Computed values

crystal	space group	system	method	remark	result
MgLaCuZn	F-43m	Ag substituting for Mg, 1 in 8	N12	-	density of states within about 0.4 eV of the Fermi energy 0.612 states/eV per atom
ordered Rb0.2Na0.8I	C2/m	(010) face, 9.3 Å thick layer	DFT-LDA	doubtful: it includes the strain energy of another functional's geometry	surface energy per unit area 0.3 J/m2